the reaction Rh(CH2CHCHCH2)(Cp)* → Rh(CH2CHCCH2)(Cp)* + H* on Rh(111); harmonic transition-state theory on r²SCAN+rVV10//rev-vdW-DF2 (remark: the same calculation in rev-vdW-DF2 missed its lab check on barriers; an adsorbate's ring lies on the surface, and has nearly left its metal; the slab's lower magnetic state isn't used); log10 of the forward rate constant in s⁻¹ (200 °C) 7.5; log10 of the forward rate constant in s⁻¹ (300 °C) 8.3; log10 of the forward rate constant in s⁻¹ (400 °C) 8.9
hexagonal gallium(III) nitride, In substituting for Ga next to Ca substituting for Ga, charge +1, spin 1, about Cs symmetry, nucleus: In with 4 N at 2.08 to 2.12 Å, part of the defect, 4.83 Å from the atom with the most spin; DD-PBE0 on HSE06 geometries; quadrupole coupling eQVzz/h of ¹¹⁵In -72.4 MHz; net spin on the atom (in its Voronoi cell) 0.000 electrons
HCl + Al(OH)₂(PH₂)(H₂O) reaction yielding PH₃ + AlCl(OH)₂(H₂O) in water, in pure water, 1 M undissociated molecules, continuum solvation only; PBE0-D3(BJ)/SMD//B3LYP-D4 (remark: checked against only a few measurements); Gibbs energy of reaction at 25 °C -122.4 kJ/mol
migration of the N atom deeper into W at its (100) surface, 1.2 N atoms/nm², from the lowest-energy site within 2.15 Å below the surface to the lowest-energy site at a depth of 2.15–4.3 Å; RPBE on rescaled rev-vdW-DF2 geometries (remark: the same calculation in rev-vdW-DF2 missed its lab check); overall barrier (without zero-point energy) 1.31 eV
elementary step cyclo[CH₂CH₂CH₂CH₂CH₂CH₂CHCH]* → cyclo[CH₂CH₂CH₂CHCH₂CH₂CHCH]* + H* on the Al/Cu-terminated θ-CuAl₂(101) surface; optB88-vdW//rev-vdW-DF2 (remark: not checked against measurements); reaction energy (each species adsorbed separately) 0.24 eV
rutile SnO2 (space group P42/mnm), vanadium (V, which isn't a vacancy) on Sn's site, charge 0, spin 1/2, about D2h symmetry, nucleus: Sn with 6 O at 2.05 to 2.10 Å, 3.69 Å from the atom with the most spin, mean of 4 alike; PBEsol on HSE06 geometries; net spin on the atom (in its Voronoi cell) 0.002 electrons
reaction of Rh(C5H7O2)(cod) with SiH₂I₂ in the gas phase to give Rh(cod)I and SiH₂IOC(CH₃)(CHC(CH₃)(O)), acac: acetylacetonate, cod: 1,5-cyclooctadiene; r²SCAN-D4//ωB97X-D3(BJ) (remark: not checked against measurements); reaction enthalpy at 298 K 31.3 kJ/mol
bare Co(0001), C atom (bonded to O, and to 3 Co of the surface) of intact adsorbed CO, coverage 1.19 per nm²; r²SCAN+rVV10; bond length C-O 1.18 Å; shortest bond length C-Co (to the surface) 1.96 Å; longest bond length C-Co (to the surface) 1.99 Å; height above the adsorbate-free surface's top heavy atom 1.5 Å
titanium monosilicide (space group Pnma), freestanding 1.75-nm-thick (001)-oriented thin film, 28-atomic-layer slab, Si/Ti-terminated on both sides with an as-cut spacing of 1.13 Å to the next Si/Ti layer, transport along [100] at 300 K; r2SCAN (remark: not checked against measurements); ballistic conductance per width (Fermi level shifted by -0.2 eV) 5.02 G₀/nm; ballistic conductance per width (Fermi level shifted by -0.1 eV) 4.52 G₀/nm; ballistic conductance per width (Fermi level shifted by +0.1 eV) 5.30 G₀/nm; ballistic conductance per width (Fermi level shifted by +0.2 eV) 4.85 G₀/nm
*Si₃H₈ decomposition to *SiH₃SiH₂ + *SiH₃ over the Si-terminated (111) facet of CoSi₂ already covered by 9.0 Cl adatoms per nm², simulation cell of 1.12 nm² in the surface plane; rev-vdW-DF2 (remark: not checked against measurements; the surface itself rearranges; the layer rearranges into a higher form than its reference, and a lower one may exist; an adsorbed state may be short-lived; may include a further rebuilding of the surface); reaction energy (each species adsorbed separately) 1.31 eV
θ-Al2O3 (space group C2/m), Hf on Al's site, on the Al site with 6 O neighbours at a mean 1.93 Å, net spin 0 μB at charge +1 and 1 μB at charge 0; HSE06 (remark: from an extrapolated curve; such barriers missed their lab check, and real ones can be far lower); classical capture barrier from the configuration-coordinate curves (electron capture at charge +1) 0.04 eV; Marcus capture barrier (electron capture at charge +1) 0.06 eV
SiH₂Cl₂* → SiHCl₂* + H* on Ni/Si-terminated NiSi(111) with 1.9 Me-amd per nm², 1.54 nm² cell, Me-amd: N,N'-dimethylacetamidinate; harmonic transition-state theory on RPBE//rev-vdW-DF2 (remark: an adsorbed state may be short-lived; the barrier may be too high, as the path starts above the reactants' lowest state; the layer rearranges into a higher form than its reference, and a lower one may exist; the search may have missed a lower arrangement of the layer; the saddle is mainly another motion than the bond's breaking); log10 of the forward rate constant in s⁻¹ (200 °C) 10.9; log10 of the forward rate constant in s⁻¹ (300 °C) 11.1; log10 of the forward rate constant in s⁻¹ (400 °C) 11.2
SiGe (space group F-43m) doped with S to 1.5×10²¹ cm⁻³ (6.25% substitution of Ge), ordered alloy, periodically repeated neutral dopants, lattice constants fixed at the undoped r2SCAN values, no SOC; TASK on r²SCAN geometries (remark: not checked against measurements; its carriers are neither clearly free nor bound); calculated mean energy of the impurity band in the gap (above the valence band edge) 1.13 eV; calculated bottom of the impurity band in the gap (above the valence band edge) 0.62 eV; calculated top of the impurity band in the gap (above the valence band edge) 1.32 eV; filling of the impurity band in the gap 98 %; share on S of the impurity band in the gap 16 %; share on S's neighbors of the impurity band in the gap 37 %
amorphous 5:1:6 indium-gallium-zinc oxide, In atom (bonded to 6 O; to 5 O without the defect; 3.69 Å from the defect) at an O vacancy with one H 3.2 Å away (charge -1; as H on metal; the missing O was bonded to 1 In, 1 Ga and 1 Zn; the metals nearest to the vacant site are In at 1.7 Å, In at 2.0 Å, In at 2.3 Å, Zn at 2.3 Å and Zn at 3.7 Å); r2SCAN (remark: not checked against measurements; a learned potential made the glass; the structure isn't a minimum in HSE06; metals trap two of the electrons, and in HSE06 such forms are almost never as stable as charge +1; without the cell's charged background, about 0.2 eV higher per unit of positive charge; with the core hole its sign may differ); initial-state In 1s binding-energy shift (relative to its element's mean in the defect-free film) -0.31 eV; initial-state In 1s binding-energy shift (relative to the same atom without the defect) -0.35 eV
Ni(CO) on nickel-terminated δ-Ni₂Si(100) (axes b < a < c) with a pre-existing CO coverage of 5.7 per nm², simulation cell of 1.05 nm² in the surface plane; optB88-vdW//rev-vdW-DF2 (remark: the same calculation in rev-vdW-DF2 missed its lab check on clean surfaces); formation energy (against Ni(s), CH4(g), H2O(g) and H2(g)) 0.95 eV; change in adsorption energy from the clean surface (positive if weaker) 0.12 eV
Ti2N (space group P42/mnm), anti-rutile-type structure, in tension along [001], other stresses relaxed; r2SCAN; strain energy (at 1% tensile strain) 1.6 meV/atom; strain energy (at 2.5% tensile strain) 9.5 meV/atom; strain energy (at 5% tensile strain) 35.6 meV/atom; strain energy (at 7.5% tensile strain) 75.0 meV/atom; strain energy (at 10% tensile strain) 124.2 meV/atom; strain energy (at 12.5% tensile strain) 180.8 meV/atom
reactant complex of the gas-phase abstraction Rh(Me-amd)(CO)2 + Br → Rh(CH3NC(CH2)NCH3)(CO)2 + HBr, doublet; Me-amd: N,N'-dimethylacetamidinate; PW6B95-D3(BJ)//ωB97X-D3(BJ) (remark: not checked against measurements); enthalpy at 298 K relative to the separated reactants -140.3 kJ/mol
β-Si₃N₄(0001) termination carrying 6.0 OH + 6.0 NH per nm², Cl atom (bonded to Zr; accepting 2 H bonds from O; one of 4 alike) of intact adsorbed ZrCl4, coverage 0.67 × 10¹⁴ cm⁻²; HSE06 ΔSCF on r²SCAN+rVV10 geometries (remark: its lab check passed, but had no case like this; the surface is metastable, as it has a lower form; a bond of the surface opens); core-level Cl 2p3/2 binding energy (from the vacuum level of the adsorbate-free surface, calibrated to one measured line) 204.31 eV
gaseous WF3Cl2, name: dichlorotrifluorotungsten; G0W0@ωB97X-D3(BJ)//ωB97X-D3(BJ) (remark: not checked against measurements); binding energy of occupied level 13 (counted from the highest, with levels of like energy grouped) 16.7 eV; binding energy of occupied level 14 (counted from the highest, with levels of like energy grouped) 16.9 eV; binding energy of occupied level 15 (counted from the highest, with levels of like energy grouped) 17.7 eV; binding energy of occupied level 16 (counted from the highest, with levels of like energy grouped) 18.6 eV; binding energy of occupied level 17 (counted from the highest, with levels of like energy grouped) 25.2 eV; binding energy of occupied level 18 (counted from the highest, with levels of like energy grouped) 26.0 eV
CoSi (space group P213), free-standing 1.32 nm diameter [111] nanowire, 98 atoms per repeat, as Co49Si49; r2SCAN (remark: not checked against measurements; magnetic here, unlike the bulk, perhaps spuriously); excess energy over the bulk crystal (0 K) 0.503 eV/atom; excess energy per nominal surface area (0 K) 2.52 J/m²
activated complex in the gas-phase protolytic reaction TaBr₅ + (CH₃)₂NNH₂ → Ta(CH₃N(CH₃)NH)Br₄ + HBr, singlet pathway; ωB97X-D3(BJ); magnitude of the imaginary frequency 750 cm-1; total Hirshfeld charge on the first reactant's atoms -0.25 e
rutile titania, Tc substituting for Ti, charge +1, spin 1, about C2 symmetry, nucleus: Ti with 6 O at 1.93 to 1.99 Å, 3.58 Å from the atom with the most spin, mean of 2 alike; PBEsol on HSE06 geometries; net spin on the atom (in its Voronoi cell) 0.026 electrons
a-Ga-Zn-O (cation ratio Ga:Zn = 1:1), H atom (neighbours Zn at 1.57 Å (which has 3 O), Ga at 1.84 Å (4 O); nearest O at 2.32 and 2.50 Å) at an O vacancy holding one H (charge -1; as H on metal; the missing O was bonded to 1 Ga and 3 Zn; nearest metals Zn at 1.7 Å, Ga at 1.7 Å, Zn at 1.8 Å, Zn at 2.1 Å and Zn at 3.7 Å); r2SCAN (remark: such values missed their lab check, which had only other elements; a learned potential made the glass; it may ionize in a larger cell; metals trap two of the electrons); quadrupole coupling C_Q of ²H 0.067 MHz; field-gradient asymmetry η 0.30
polar orthorhombic HfO₂ (space group 29) with cation-site Sc at 12.5% and compensating O vacancies on 3.12% of the O sublattice, (001) layer, +2% biaxial strain, one quasi-random Hf₂₈Sc₄O₆₂ structure, lowest polarization-inversion path found with no constraint on the path, 32 formula units; r²SCAN+rVV10 (remark: not checked against measurements; the path passes a structure below both polar states); switching barrier 23.9 meV per formula unit
ordered In₀.₂₅Al₀.₇₅P (space group P4̄3m), C substituting for In, ordered alloy; r2SCAN; Bader charge of the C atom (defect charge +1) -1.07 e; Bader charge of the C atom (defect charge 0) -1.29 e; Bader charge of the C atom (defect charge -1) -1.75 e
amorphous 1:4:1 indium-gallium-zinc oxide, O atom (bonded to 1 In and 2 Ga at 1.82 to 2.21 Å), pristine, quenched model 8; LAK on r²SCAN geometries (remark: such values missed their lab check; a learned potential made the glass); quadrupole coupling C_Q of ¹⁷O 4.62 MHz
reaction HCOOH* → CHOH* + O* on Ru(101̄5) precovered with 1.2 DMPD per nm², 1.69 nm² cell, dmpd: 2,4-dimethylpentadienyl; rev-vdW-DF2; O-C distance in the transition state (breaking bond) 1.91 Å; magnitude of the transition state's imaginary frequency (rigid slab) 328 cm-1; net Bader charge on the adsorbate in the transition state -0.72 e; zero-point correction to the forward barrier -0.07 eV
the gas-phase insertion SiH(N(CH3)2)3 + SiCl2 → CH3N(CH3)Si(N(CH3)2)(SiHCl2)N(CH3)CH3; ωB97X-D3(BJ); Hirshfeld charge on the less positive Si at the reaction site in the product 0.23 e; Hirshfeld charge on the more positive Si at the reaction site in the product 0.35 e
detachment of the C(CH₂)CHCHCHCH ring from Pt(cyclo[C(CH₂)CHCHCHCH])* on Pt(111), with both the ring and Pt remaining adsorbed; harmonic transition-state theory on RPBE//rev-vdW-DF2 (remark: an adsorbate's ring lies on the surface, and has nearly left its metal); log10 of the forward rate constant in s⁻¹ (200 °C) 6.7; log10 of the forward rate constant in s⁻¹ (300 °C) 7.7; log10 of the forward rate constant in s⁻¹ (400 °C) 8.4
beta-silicon carbide, vacant Si site next to C on the Si site, 3C polytype, charge -1, spin 3/2, about Cs symmetry, nucleus: Si with 4 C at 1.83 to 1.91 Å, 5.13 Å from the atom with the most spin; DD-PBE0 on HSE06 geometries (remark: the isotropic part lacks core polarization); isotropic ²⁹Si hyperfine coupling a 7.77 MHz; axial ²⁹Si hyperfine coupling b (A∥ = a + 2b) 0.09 MHz
zinc-blende cadmium telluride, P substituting for Te next to As substituting for Te, charge +2, atom: P with 1 As at 2.34 Å and 3 Cd at 2.50 to 2.60 Å, part of the defect; PBEsol ΔSCF on r²SCAN geometries (remark: such values missed their lab check, which had only other elements); core-level P 2p binding-energy shift (relative to P on Te's site at charge -1) 1.42 eV
thermal-mode ALD Mo on Mo(110) (precursor: Mo(C₆H₆)₂, co-reactant: H₂O), doses: 10 Pa for 2 s then 100 Pa for 10 s, with 5 s purges; a mean-field microkinetic model on RPBE//rev-vdW-DF2 (worse than guessing on published processes) (remark: this model missed its lab check; the model has no sink for the precursor's carbon, so any that stays limits growth; saturation is unsure, as dense layers rebuild the surface; unlimited, CVD-like growth from an endless supply of gas, with solid Mo2C favoured; not yet steady); net Mo growth per cycle (100 °C) 3.1 atoms/nm²